Crystal	Theory	Remark	Enthalpy of activation at 298 K (one step, relative to separated reactants) [kJ mol⁻¹]	ΔG‡ (298 K, 1 bar), one step, relative to separated reactants [kJ mol⁻¹]	ΔG‡ (500 K, 1 bar), one step, relative to separated reactants [kJ mol⁻¹]	ΔG‡ (700 K, 1 bar), one step, relative to separated reactants [kJ mol⁻¹]
gas-phase reaction Sn(tBu)(NMe2)3 + HF → SnF(NMe2)3 + isobutane	ωB97M-V//PBE0-D3(BJ)	not checked against measurements; the barrier from the reactants' complex may be much higher	99.4	146	177	207